- third transition state in the aqueous cleavage of the Hf-N bond of Hf(OH)3-NH2 (a cluster model of the oxidised surface of a nitride of Hf) by HF2⁻, 3 further explicit waters, etchant at 1 mol/L, a path on which the metal first binds the new group; at this point: Hf-N breaks: B3LYP-D4/C-PCM hafnium–nitrogen separation along the bond to the leaving group 3.205 angstrom, imaginary frequency (absolute value) 90 1/cm
- Ti(NMe2)4 adsorbed on bare β-Ga2O3(010), coverage 0.73 per nm², intact: rev-vdW-DF2//r²SCAN+rVV10 (remark: not checked against measurements; partly dissociated, with a bond stretched by over 18%; the surface is metastable, as it has a lower form; a bond of the surface opens) adsorption energy, defined as E(adsorbate/surface) − E(surface) − E(free adsorbate) -4.35 eV
- (Sr, Si)-codoped w-GaN with Sr on 4.17% and Si on 4.17% of cation sites, stress-free, one quasi-random Ga44Sr2Si2N48 cell, single domain: r²SCAN+rVV10 clamped-ion e33 -0.85 C/m², internal-relaxation part of the piezoelectric stress coefficient e33 1.61 C/m², C33 (clamped-ion) 446 GPa
- Ruddlesden-Popper Sr3Ti2O7 with 1 Al for Ti and 1 Nb for Ti in 2 formula units, lowest arrangement found, stress-free, space group Amm2, the ideal Ruddlesden-Popper cell's axes a ≤ b, single domain at 0 K and fixed strain: GGA-PBEsol (remark: the same calculation in r2SCAN+rVV10 missed its lab check) directionally averaged static relative permittivity ε_r 53.8, static k-value in the a direction 69.9, static dielectric tensor component ε_bb 69.9, ε_c(0) 21.6
- CH3CH2CH3 adsorbed on Si-terminated NiSi2(111): r²SCAN+rVV10//rev-vdW-DF2 (remark: the same calculation in rev-vdW-DF2 missed its lab check on binding energies) Gibbs free energy change on adsorption (harmonic) at 200 °C and 10 Pa 0.79 eV, Gibbs free energy change on adsorption (harmonic) at 300 °C and 10 Pa 1.00 eV, Gibbs free energy change on adsorption (harmonic) at 400 °C and 10 Pa 1.21 eV
- free-standing (01-11) film of 6 cation layers cut from hexagonal (P-3m1) La2O3, indexed on a 3.9 × 3.9 × 6.1 Å cell, 2×1 cell, with 1 NH3 taken up on each face per 55 Å² cell: r²SCAN+rVV10 (remark: not checked against measurements) distance between cation planes 1 and 2, counting inward from the surface (average of top and bottom faces) 2.942 angstrom, distance between cation planes 2 and 3, counting inward from the surface (average of top and bottom faces) 3.008 angstrom, distance between cation planes 3 and 4, counting inward from the surface (average of top and bottom faces) 2.956 angstrom
- extra H atom at an interstitial site in an Pt(111)/a-HfO₂/Pt(111) sandwich, 3.0 Å inside the electrode from interface 1, 9.9×10¹³ per cm²: LAK (remark: one site in one model; run without spin; only its sign was checked against measurements) change in electron barrier height, ΔΦ_B,n (positive = higher EWF) 0.02 eV
- pseudomorphic In0.5Al0.5As on In0.5Ga0.5As(001), mean line of the regular As atoms inside the In0.5Al0.5As in a stack: PBEsol ΔSCF on HSE06 geometries (remark: one small model of the interface; the alloy is an ordered stand-in; includes this model's interface dipole) As 3d binding-energy shift from gaseous AsH₃, with the solid referenced to the VBM of In₀.₅Ga₀.₅As and the gas to the vacuum level -8.09 eV
- gallium nitride in P6₃mc, wurtzite structure, in biaxial tension in (11-20), equal strains in the plane, free along its normal: r²SCAN average in-plane true stress at 12% biaxial strain 33.0 GPa
- He–W pair (neutral atoms, isolated), lowest electronic state found, relative to the separate atoms: scalar-relativistic CCSD(T) (remark: not checked against measurements) pair interaction energy at an interatomic distance of 0.35 Å 671.1 eV, pair interaction energy at an interatomic distance of 0.4 Å 474.6 eV, pair interaction energy at an interatomic distance of 0.45 Å 342.5 eV, pair interaction energy at an interatomic distance of 0.5 Å 251.2 eV
- aqueous [VO(C₂H₃O₂)(OH)₂(H₂O)] complex, distorted octahedral, singlet, ligand bound by 2 carboxyl O; ligand, in any protonation state: acetate: ωB97M-V/SMD//B3LYP-D4 with no outer waters E_HOMO -11.045 eV, LUMO energy level (E_LUMO, potentially a diffuse state) -0.535 eV, Gibbs energy of solvation in a continuum solvent -71.0 kJ mol⁻¹, magnitude of the dipole moment 2.21 D
- oxygen vacancy in TaN(001)/a-SiO₂/TaN(001) stack (+4.0 O/nm²), 3.9 Å from the electrode's outer plane at interface 1, in the amorphous SiO2, at a site bonded to 2 Si, 8.0×10¹³ per cm²: HSE (remark: one site in one model; in the electrode's N vacancy, the O ends in a void beside the site; not checked against measurements) ΔE_scav for O from this site to an interstitial position in the bulk-like part of the electrode (< 0 favourable) 4.52 eV, gettering energy of this site's O at pre-existing N vacancies in the electrode (negative = favorable) 4.19 eV
- Cu₂O(100) with 5.6×10¹⁴ cm⁻² bridging OH (copper native oxide model), reaction O-H* + WCl5 → O-WCl4* + HCl, 1.43 nm² cell, gas at 10 Pa: transition-state theory on HSE06-D3(BJ)//r²SCAN+rVV10 (remark: r2SCAN+rVV10 missed its lab check on sticking probabilities; a lower, reacted state exists; an electron probably moves on adsorption; includes a rearrangement of the surface; its electronic state is in doubt; with estimated vibrations) log₁₀ of the net reaction rate per surface site (s⁻¹) at 150 °C, side reactions ignored 4.1, log₁₀ of the net reaction rate per surface site (s⁻¹) at 250 °C, side reactions ignored 4.1, log₁₀ of the net reaction rate per surface site (s⁻¹) at 350 °C, side reactions ignored 4.0, log₁₀ of the net reaction rate per surface site (s⁻¹) at 450 °C, side reactions ignored 4.0
- amorphous Ga-Zn oxide (Ga:Zn = 1:5), metal with the most spin at interstitial H (charge 0; with a neutral H atom or a hole on O): LAK on r²SCAN geometries (remark: a learned potential made the glass; the isotropic part lacks core polarization; such forms are almost never the stable ones; some sites aren't minima in HSE06; some sites ionize in HSE06) isotropic ⁶⁷Zn hyperfine coupling (mean over 9 sites where that is Zn) -34.0 MHz, isotropic ⁶⁷Zn hyperfine coupling (lowest of 9 sites where that is Zn) -64.0 MHz, isotropic ⁶⁷Zn hyperfine coupling (highest of 9 sites where that is Zn) 12.0 MHz, scatter (1σ) of the isotropic ⁶⁷Zn hyperfine coupling (over 9 sites where that is Zn) 27 MHz, isotropic ⁶⁷Zn hyperfine coupling (mean over the 3 sites where it's bonded to 3 O and 1 H) -16.0 MHz, isotropic ⁶⁷Zn hyperfine coupling (mean over the 6 sites where it's bonded to 4 O and 1 H) -43.0 MHz
- the reaction SiCl2OCH(CH2N(CH3)2)(CH3)* → dmap* + SiCl2* on Ni/Si-terminated NiSi(010) (axes b < a < c), dmap: 1-dimethylamino-2-propoxide: rev-vdW-DF2 (remark: this method missed its lab check; the surface itself rearranges) activation energy from the adsorbed reactant 0.61 eV
- antipolar Pbca-Hf₀.₅Zr₀.₅O₂ with 6.25% of the host cations replaced by gadolinium and 1.56% of the oxygen sites left vacant to compensate, clamped to the polar phase's (111) plane at -3% biaxial strain, in its own lowest orientation, one quasi-random Hf15Zr15Gd2O63 cell: r²SCAN+rVV10 Bader charge of Gd (average) 2.18 e, Bader charge of Hf (average) 2.72 e, Bader charge of Zr (average) 2.68 e, Bader charge of O (average) -1.35 e
- gas-phase reaction WOCl4(CO) → WOCl4 + CO: CCSD(T)//PBE0-D3(BJ) BDE at 298 K 24.7 kJ mol⁻¹
- c-CCCH₂CHCHCHCHCH₂ on IrAl(110) with mixed Al/Ir termination: rev-vdW-DF2 shortest adsorbate-to-substrate C–Ir bond distance 2.12 angstrom, shortest adsorbate-to-substrate C–Al bond distance 2.16 angstrom, maximum C-C bond length within the adsorbate 1.54 angstrom
- α-quartz silica, C_Si–Ga_Si complex, charge -1, C1 symmetry, local vibrational mode: the 2nd highest of 5, in a phonon gap: r²SCAN (remark: its lab check passed, but had no case like this) harmonic wavenumber 971 1/cm, harmonic vibrational wavenumber after ¹²C → ¹³C isotopic substitution of the defect's C 958 1/cm
- cubic strontium titanate, Cl_O, with the pure elements as reservoirs: r²SCAN with HSE06 band edges (remark: not converged with the cell's size; not checked against measurements) defect formation energy at mid-gap 2.23 eV, energetically most favorable charge state, Fermi level halfway between VBM and CBM 1 e
- w-ZnO(101̄0) (wurtzite) following HBr adsorption on the clean surface to θ = 8.9 nm⁻², removal of one surface atom as ZnBr2(g), 1.34 nm² cell: RPBE//r²SCAN+rVV10 (remark: not checked against measurements; a rebuilt layer, which a real surface needn't reach; an upper bound) lowest removal energy found among the sites, with any ligands supplied by the surface 0.97 eV
- BuSH adsorbed on bare Rh(111), coverage 1.01 per nm², intact: rev-vdW-DF2 (remark: at best metastable, as a reacted form is lower in r2SCAN+rVV10) shortest S(adsorbate)-Rh(surface) bond length 2.26 angstrom
- non-crystalline In₂O₃, O atom (bonded to 4 In; 3.43 Å from the defect) at interstitial H (charge +1; as a hydroxyl; nearest metals In at 2.6 Å, In at 2.7 Å, In at 2.8 Å, In at 2.9 Å and In at 3.1 Å): r²SCAN (remark: such values missed their lab check; a learned potential made the glass) nuclear quadrupole coupling constant C_Q of ¹⁷O 2.07 MHz, electric field gradient asymmetry parameter 0.62
- C₆H₆* on Ru/Si-terminated RuSi(110) (CsCl-type), 1.7 nm² cell: RPBE//rev-vdW-DF2 (remark: not checked against measurements) adsorption energy per adsorbate averaged over the adlayer, 0.6 per square nanometre, negative if bound 0.69 eV, adsorption energy per adsorbate averaged over the adlayer, 1.2 per square nanometre, negative if bound 0.78 eV
- porous organosilicate glass (SiCOH) with a CH3:Si ratio of 2:3 (Si₂₇C₁₈O₄₅H₅₄ model), reaction Si-O + NH3 → Si-NH2 + H-O of one molecule with one Si-O bond, at one 1.63 Å bond picked as typical, with the attacked Si bonded to 4 O, and the leaving O to 2 Si at an angle of 137° to the bond: PBE0-D3(BJ) on r²SCAN+rVV10 geometries (remark: the same calculation in r2SCAN+rVV10 missed its lab check on reaction energies; the glass is a bond-switching model) overall reaction energy from the free gas molecule and guest-free glass to the product (negative if downhill) 0.49 eV
- Zn-substituted polar orthorhombic HfO₂ with Zn on 9.38% of cation sites and 4.69% of the O sites vacant to compensate it, stress-free, one quasi-random Hf29Zn3O61 cell: r²SCAN+rVV10 (remark: not checked against measurements) unit-cell parameter a 5.187 angstrom, unit-cell edge b 5.017 angstrom, c-axis lattice constant 5.050 angstrom
- β-silicon nitride in P6₃/m, C_N–P_Si complex, charge +1, spin 1/2, on the N site with 3 Si at a mean 1.73 Å, about Cs symmetry, nucleus: Si with 4 N at 1.72 to 1.78 Å, 4.28 Å from the atom with the most spin, mean of 2 alike: PBEsol on HSE06 geometries atomic spin population (Voronoi partitioning) 0.001 electrons
- m-zirconia, Pd_Zr, charge -2, atom: O with 3 Zr at 2.04 to 2.17 Å, 3.1 Å from the defect: PBEsol ΔSCF on r²SCAN geometries (remark: such values missed their lab check) O 1s XPS chemical shift vs. the equivalent site in the defect-free crystal -1.04 eV, O 1s XPS chemical shift vs. the mean of all oxygen sites in the defect-free crystal -0.82 eV
- iridium monosilicide in Pnma, V_Ir: r²SCAN + transition-state theory with r²SCAN vibrations (remark: this method missed its lab check on diffusion in compounds; the perfect crystal would probably distort at 0 K; a lower path may exist; the crystal distorts easily, so it may depend on the cell) log10 D_d ∥ a (defect diffusivity in cm²/s, T = 300 °C) -27.8
- amorphous In-Ga-Zn-O (In:Ga:Zn = 2:1:2), O atom (bonded to 1 In, 2 Ga and 1 Zn; 2.53 Å from the defect) at interstitial H (charge +1; as a hydroxyl; nearest metals Zn at 2.4 Å, In at 2.5 Å, Ga at 2.5 Å, Ga at 2.5 Å and Zn at 2.6 Å): LAK on r²SCAN geometries (remark: such values missed their lab check; a learned potential made the glass) nuclear quadrupole coupling constant C_Q of ¹⁷O -3.59 MHz
- gaseous ZrEtCl, name: chloro(ethyl)zirconium: PBE0-D3(BJ)//ωB97X-D3(BJ) (remark: not checked against measurements; a ground state's spin is unsure) vertical ionization energy 6.50 eV, IE_ad 6.35 eV, electron affinity (vertical) 0.61 eV, electron affinity E(optimized neutral) − E(optimized anion) 0.68 eV
- clean Si(001)-2×1, strained by +3.0% in its plane, reaction Si2H6(g) → SiH3* + SiH3* (dissociative adsorption; the two halves go to facing atoms of two dimer rows) at whichever two nearby dimer atoms give the lowest path (bare Si and bare Si), 2.51 nm² cell: HSE06-D3(BJ)//r²SCAN+rVV10 (remark: not checked against measurements; a bare dimer is flat rather than buckled in some state; on this stretched face a flat dimer may be lower) reaction energy relative to the separated reactants, product at the best site found -2.75 eV